DFT results

Task: estimate the transition-state theory on optB88-vdW//r²SCAN+rVV10 result for HfCl4 adsorbed on a full inhibitor layer of 1,2,4-triazole (bound by triazole + OH* → C2H2N3* + H2O; 3.4 per nm²) on amorphous SiO2 with 4.1 OH per 100 Å² of surface (1.45 nm² cell, gas at 10 Pa) (remark: not checked against measurements; one patch of a glass that a learned potential made; the slab has a lower form; with estimated vibrations).
Answer: log10 of the fractional coverage of physisorbed or chemisorbed intact molecules in equilibrium with the gas at 250 °C, not counting reactions 0.0

Task: estimate the transition-state theory on rev-vdW-DF2//r²SCAN+rVV10 result for MoCl5 adsorbed on a full inhibitor layer of ethanethiol (bound by EtSH → C2H5S* + ½ H2; 5.9 per nm²), less one molecule per cell, on pristine Mo(110) (1.54 nm² cell, gas at 10 Pa) (remark: not checked against measurements; the inhibitors move aside, over an unknown barrier; with estimated vibrations).
Answer: log10 of the fractional coverage of physisorbed or chemisorbed intact molecules in equilibrium with the gas at 400 °C, not counting reactions 0.0

Task: estimate the transition-state theory on r²SCAN+rVV10 result for (cyclopentadienyl)tris(dimethylamido)hafnium adsorbed on a full inhibitor layer of acetylacetone (enol) (bound by Hacac → C5H7O2* + ½ H2; 2.5 per nm²), less one molecule per cell, on pristine Ru(0001) (1.57 nm² cell, gas at 10 Pa) (remark: not checked against measurements; with estimated vibrations).
Answer: log10 of the fractional coverage of physisorbed or chemisorbed intact molecules in equilibrium with the gas at 250 °C, not counting reactions -4.5

Task: estimate the transition-state theory on r²SCAN+rVV10 result for bis(cyclopentadienyl)dihydridomolybdenum adsorbed on β-Si3N4(0001) slab carrying 6.0 OH and 6.0 NH surface groups per nm² (1.50 nm² cell, gas at 10 Pa) (remark: not checked against measurements; the slab has a lower form).
Answer: log10 of the fractional coverage of physisorbed or chemisorbed intact molecules in equilibrium with the gas at 250 °C, not counting reactions -6.0